Calculated properties

Compound  Space group  Case  Theory  Remark  Formation enthalpy [eV]
Se3Y2  C2/m  neutral yttrium monovacancy (site 2 of 3), 30-atom cell, Se-rich  HSE06  doubtful: it includes the strain energy of another functional's geometry  4.20
Mg5Ni  P-62m  neutral magnesium monovacancy (next to 10 Mg and 2 Ni), 36-atom cell, Ni-rich  HSE06  doubtful: it includes the strain energy of another functional's geometry  0.51